Calculated properties

| Formula | Symmetry | Functional | Result | measured |
|---|---|---|---|---|
| MoSeTe | P3m1 | rev-vdW-DF2 | density 7.334 g/cm³; mean distance to the nearest neighbour 2.611 Å; lattice constant a 3.419 Å; lattice constant c 27.07 Å | - |
| rock-salt CaS | Fm-3m | GW (G0W0 from PBE) | calculated band gap 4.3 eV | band gap = 4.4 eV (indirect) |